First-principles data

1. VSTe (space group #24), cell parameters taken from SnSTe: DFT (PBEsol) average DOS within approximately ±0.2 eV of the Fermi level 0.811 states/eV per atom, spin polarisation in the vicinity of the Fermi level 99.98 %, highest spin magnetic moment among all atomic sites 1.167 Bohr magnetons